Li2TlVSe4 (No. 121) by r²SCAN+rVV10 shifted to the HSE06 gap => long-wavelength refractive index 2.94, optical dielectric constant 8.66, real part of the complex refractive index at 589 nm 2.98, zero-frequency electronic birefringence Δn(0) 0.110, birefringence at 589 nm 0.139, E_onset (direct absorption, α = 1/μm) 1.45 eV
Y3Au4Ga2 (No. 12) by r2SCAN => bare plasma frequency ωpl 4.20 eV, rms band velocity at the Fermi level 5.54 ×10⁵ m/s, product of resistivity and mean free path 16.6 ×10⁻¹⁶ Ω m², min. plasma freq. 3.48 eV, largest principal plasma frequency 4.64 eV, resistivity scaling figure of merit ρλ for the best axis 14.1 ×10⁻¹⁶ Ω m²
Zn2Fe2OTe3 (No. 115) by r2SCAN => conduction-band effective mass parallel to the ab plane 2.6 m_e, electron effective mass along c 0.96 m_e
La6Ir3Ga (No. 11) by r2SCAN => heat of formation -0.70 eV atom⁻¹
Hf2Pd2Ag2InAl (P-4m2) by r2SCAN => Al quadrupolar coupling magnitude 1.52 MHz, highest zero-field quadrupole resonance frequency of the Al nuclei 0.457 MHz
Pt2CuGe (No. 63) by r2SCAN => product of resistivity and electron mean free path along the least favourable axis 14.1 ×10⁻¹⁶ Ω m²
MgRh2Al2 (No. 127) by r2SCAN => small-sphere absorption in water over the 400–700 nm range 19 μm²/μm³, small-sphere absorption in water over the 700–1350 nm range 7.3 μm²/μm³
C14H28MnN6O4S2 (No. 2) by r²SCAN+rVV10 => elastic stiffness C24 -0.3 GPa, elastic stiffness C25 -0.3 GPa, elastic stiffness C26 2.2 GPa, elastic stiffness C34 -3.2 GPa, elastic stiffness C35 4.1 GPa, elastic stiffness C36 -1.1 GPa